DFT results

We ran ωB97M-V//ωB97X-D3(BJ) on gaseous CoCl2(py) (name: dichloro(pyridine)cobalt) (remark: an electronic state is unsure) and found that its change in the cation's energy on relaxing from the neutral's geometry is -0.41 eV.
We ran optB88-vdW//r²SCAN+rVV10 on the reaction [C2H3O2]* + Mo(PhEt)2 → [C2H3O2]Mo(PhEt)* + PhEt (Mo(PhEt)2 = bis(ethylbenzene)molybdenum) at a full inhibitor layer of acetic acid (bound by AcOH + OH* → C2H3O2* + H2O; 5.4 per nm²) on a-Al2O3 (7.2 OH/nm²) (1.11 nm² cell) (remark: not checked against measurements; an unconfirmed saddle; one patch of a glass that a learned potential made; the reference layer relaxed to a lower form; the slab has a lower form) and found that its transition-state energy (relative to the separated reactants) is 0.36 eV and its activation barrier (from the adsorbed state) is 1.37 eV.